DFT results

Compound; System; Method; Remark; Shortest Ga–As bond length [Å]; Largest bond length d(Ga–As) [Å]; Ga–O(ads) bond length [Å]
bare In0.5Ga0.5As(110); "surface Ga atom (bonded to 3 As, and to O of the adsorbate; 0.6 Å below the adsorbate-free surface's top heavy atom) beside intact adsorbed H2O, coverage 0.69 per nm²"; r2SCAN+rVV10; the alloy is an ordered stand-in; 2.45; 2.46; 2.14